Calculated properties

At the r2SCAN level, TaVFe2SnSb (P-4m2) shows a highest magnetic moment on any atom of 1.80 μ_B, a spontaneous magnetization of 0.11 T and an abs(P(EF)) of 100 %.
According to r2SCAN, In2RuO5 (Pnma) has a highest magnetic moment on any atom of 0.77 μ_B, a spontaneous magnetization of 0.00 T and an energy of the lowest non-ferromagnetic order relative to the ferromagnetic state of -65 meV per magnetic atom.
At the r2SCAN+U+rVV10 level, BiCoMn2O6 (P21/c) (remark: the magnetic order is undecided) shows a highest magnetic moment on any atom of 3.37 μ_B, a spontaneous magnetization of 0.00 T and an energy of the lowest non-ferromagnetic order relative to the ferromagnetic state of -5 meV per magnetic atom.
At the r2SCAN+U level, SrNi2O4 (P21/m) shows a highest magnetic moment on any atom of 0.96 μ_B, a spontaneous magnetization of 0.00 T and an energy of the lowest non-ferromagnetic order relative to the ferromagnetic state of -71 meV per magnetic atom.
According to r2SCAN, Cu4O (Imma) (remark: the magnetic order is undecided) has a highest magnetic moment on any atom of 0.58 μ_B, a spontaneous magnetization of 0.01 T, an abs(P(EF)) of 9 % and an energy of the lowest non-ferromagnetic order relative to the ferromagnetic state of -39 meV per magnetic atom.
According to r2SCAN, CaV4CoInSi (Pmma) (remark: the magnetic order is undecided) has a highest magnetic moment on any atom of 1.26 μ_B, a spontaneous magnetization of 0.03 T, an abs(P(EF)) of 10 % and an energy of the lowest non-ferromagnetic order relative to the ferromagnetic state of -4 meV per magnetic atom.
In the lab, Mn2SiO4 (orthorhombic, Pnma) shows an ordered moment of 5 μB (for Mn, 4.2 K). At the HSE06 level, manganese orthosilicate (Fddd) shows a highest magnetic moment on any atom of 4.15 μ_B, a spontaneous magnetization of 0.00 T and an energy of the lowest non-ferromagnetic order relative to the ferromagnetic state of -42 meV per magnetic atom.
At the r2SCAN level, MnPdGe2 (P21/c) (remark: the magnetic order is undecided) shows a highest magnetic moment on any atom of 3.19 μ_B, a spontaneous magnetization of 0.00 T, an abs(P(EF)) of 0.00 % and an energy of the lowest non-ferromagnetic order relative to the ferromagnetic state of -2 meV per magnetic atom.